According to r2SCAN+rVV10, tetragonal As1 Cu2 Ga1 Se4 (No. 121) (remark: doubtful: the gap is so narrow that the bands may be crossed or inverted) has a calculated smallest direct gap of 0.528 eV.
At the PBE0 level, rhombohedral As2 Na4 Zn1 (No. 166) shows a calculated smallest direct gap of 2.022 eV.
According to GW (G0W0@PBEsol), triclinic Bi2 Cs2 O5 (No. 1) (under uniaxial strain of -2.25% in the [100] direction, other dimensions fixed) has a calculated smallest direct gap of 3.263 eV.
According to DFT-LDA, tetragonal Au1 Ga1 Se2 (No. 84) (+2% (110) biaxial strain) has a calculated smallest direct gap of 2.373 eV.
According to DFT (PBEsol), monoclinic As4 Cs1 Mg3 Rb1 Si1 (No. 3) ([010]–[100] shear strain: +3%) has a calculated smallest direct gap of 1.160 eV.
At the evGW@r2SCAN level, Cs2PdC2 (P-3m1) shows a calculated smallest direct gap of 2.896 eV.
According to hybrid DFT (HSE06), monoclinic S3 Y2 (No. 12) (same cell size and shape as Sc2S3) has a calculated smallest direct gap of 2.331 eV. In the lab, unstrained S3 Y2 (monoclinic, P21/m) shows a band gap of 2.58 eV.
At the DD-r2SCANH level, orthorhombic C4 Si3 Ti1 (No. 38) (uniaxial strain ∥ [010]: +2.25%) shows a calculated smallest direct gap of 2.459 eV.